Within r2SCAN, orthorhombic Mg4AgIn2 (space group Cmmm, orthorhombic) is found to have a shortest Mg–Ag bond length of 2.90 Å and a shortest Mg–In bond length of 2.95 Å.
Within r2SCAN, orthorhombic Sc6Co5Rh (space group Cmmm, orthorhombic) is found to have a shortest Sc–Co bond length of 2.71 Å and a shortest Sc–Rh bond length of 2.74 Å.
triclinic CoIrCl6 (space group P1, triclinic) was studied in r2SCAN+U+rVV10, where its shortest Ir–Cl bond length equals 2.32 Å and its shortest Co–Cl bond length equals 2.42 Å.
Within r2SCAN, orthorhombic PrZn3 (space group Pnma, orthorhombic) is found to have a nearest-neighbour spacing d(Zn–Zn) of 2.53 Å and a shortest Pr–Zn bond length of 3.07 Å.
Rb2KPuCl6 (space group P21/c) was studied in r2SCAN+rVV10, where its shortest Pu–Cl bond length equals 2.71 Å, its shortest K–Cl bond length equals 3.01 Å and its shortest Rb–Cl bond length equals 3.24 Å.
orthorhombic Ta5Nb6Mo (space group Cmmm, orthorhombic) was studied in r2SCAN, where its shortest Nb–Mo bond length equals 2.80 Å and its shortest Ta–Nb bond length equals 2.82 Å.
Within r2SCAN+rVV10, monoclinic BaIn2As2 (space group P21/m, monoclinic) is found to have a shortest In–As bond length of 2.67 Å and a shortest Ba–As bond length of 3.21 Å.
Within r2SCAN+rVV10, orthorhombic RbMnS2 (space group Fddd, orthorhombic) is found to have a shortest Mn–S bond length of 2.18 Å and a shortest Rb–S bond length of 3.40 Å.
tetragonal Ba5Bi2O2 (space group P4/mmm, tetragonal) was studied in r2SCAN+rVV10, where its shortest Ba–O bond length equals 2.55 Å and its shortest Ba–Bi bond length equals 3.55 Å.
monoclinic RuRh2Ge4 (space group C2/m, monoclinic) was studied in r2SCAN, where its shortest Rh–Ge bond length equals 2.37 Å and its shortest Ru–Ge bond length equals 2.46 Å.
monoclinic Ta6O13 (space group C2/m, monoclinic) was studied in r2SCAN, where its shortest Ta–O bond length equals 1.80 Å.
hexagonal CrMn6P4 (space group P-6m2, hexagonal) was studied in r2SCAN, where its shortest Mn–P bond length equals 2.27 Å and its shortest Cr–P bond length equals 2.64 Å.
trigonal Zr6ON (space group P-31c, trigonal) was studied in r2SCAN, where its shortest Zr–N bond length equals 2.25 Å and its shortest Zr–O bond length equals 2.29 Å.
Within r2SCAN+U+rVV10, RbBiNiCl6 (space group P312) is found to have a shortest Ni–Cl bond length of 2.43 Å, a shortest Bi–Cl bond length of 2.71 Å and a shortest Rb–Cl bond length of 3.23 Å.
orthorhombic LaNiCu2 (space group Cmcm, orthorhombic) was studied in r2SCAN, where its shortest Ni–Cu bond length equals 2.44 Å and its shortest La–Ni bond length equals 2.65 Å.
Within r2SCAN, monoclinic Au8In3Ge2 (space group C2/m, monoclinic) is found to have a shortest Au–Ge bond length of 2.50 Å, a nearest-neighbour spacing d(Au–Au) of 2.74 Å and a shortest Au–In bond length of 2.81 Å.
Within r2SCAN, tetragonal Ca2InSbN (space group P4/mmm, tetragonal) is found to have a shortest In–N bond length of 2.31 Å, a shortest Ca–N bond length of 2.45 Å and a shortest Ca–Sb bond length of 3.37 Å.
monoclinic UOBr3 (uranium oxytribromide) (space group C2/m, monoclinic) was studied in r2SCAN+rVV10, where its shortest U–O bond length equals 2.14 Å and its shortest U–Br bond length equals 2.64 Å.
Within r2SCAN+rVV10, monoclinic Ti3O5(OH)2 (hydrogen trititanate) (space group C2/m, monoclinic) is found to have a shortest O–H bond length of 0.96 Å and a shortest Ti–O bond length of 1.74 Å.
Within r2SCAN, orthorhombic PdBi (space group Cmc21, orthorhombic) is found to have a shortest Pd–Bi bond length of 2.86 Å and a nearest-neighbour spacing d(Pd–Pd) of 2.87 Å.
Within r2SCAN, orthorhombic V6CrMn (space group Amm2, orthorhombic) is found to have a nearest-neighbour spacing d(V–V) of 2.51 Å, a shortest V–Cr bond length of 2.54 Å and a shortest V–Mn bond length of 2.55 Å.
Within r2SCAN, tetragonal Sr2Pt3ZnGa4 (space group P-4m2, tetragonal) is found to have a shortest Pt–Ga bond length of 2.54 Å, a shortest Zn–Ga bond length of 2.56 Å and a shortest Sr–Ga bond length of 3.34 Å.
cubic SrCa2F (space group Fd-3m, cubic) was studied in r2SCAN+rVV10, where its shortest Ca–F bond length equals 2.28 Å and its shortest Sr–Ca bond length equals 4.36 Å.
tetragonal V4MoAl (space group P4/mmm, tetragonal) was studied in r2SCAN, where its nearest-neighbour spacing d(V–V) equals 2.59 Å, its shortest V–Mo bond length equals 2.65 Å and its shortest V–Al bond length equals 2.70 Å.
Within r2SCAN, tetragonal Ba2CuGa3Ge4 (space group P-4m2, tetragonal) is found to have a shortest Ga–Ge bond length of 2.58 Å, a shortest Cu–Ge bond length of 2.63 Å and a shortest Ba–Cu bond length of 3.40 Å.
monoclinic SbTeSe3 (space group P21/m, monoclinic) was studied in r2SCAN+rVV10, where its shortest Sb–Se bond length equals 2.56 Å and its shortest Te–Se bond length equals 2.60 Å.
Within r2SCAN+U, triclinic AgCu5F12 (space group P-1, triclinic) is found to have a shortest Cu–F bond length of 1.89 Å and a shortest Ag–F bond length of 2.07 Å.
Ba2AgAl4Si3 (space group P-4m2) was studied in r2SCAN, where its shortest Al–Si bond length equals 2.62 Å, its shortest Ag–Al bond length equals 2.64 Å and its shortest Ba–Ag bond length equals 3.47 Å.
Within r2SCAN+rVV10, WO2Br2 (space group Cc) is found to have a shortest W–O bond length of 1.76 Å and a shortest W–Br bond length of 2.46 Å.
trigonal KBa2RhH8 (space group P-3m1, trigonal) was studied in r2SCAN, where its shortest Rh–H bond length equals 1.65 Å, its shortest Ba–H bond length equals 2.65 Å and its shortest K–H bond length equals 3.09 Å.
tetragonal Sr3Ni2O6 (space group I4/mmm, tetragonal) was studied in r2SCAN+U, where its shortest Ni–O bond length equals 1.91 Å and its shortest Sr–O bond length equals 2.47 Å.
Within r2SCAN, rhombohedral Sc4Cu3Ga (space group R-3m, rhombohedral) is found to have a shortest Sc–Cu bond length of 2.77 Å and a shortest Sc–Ga bond length of 2.85 Å.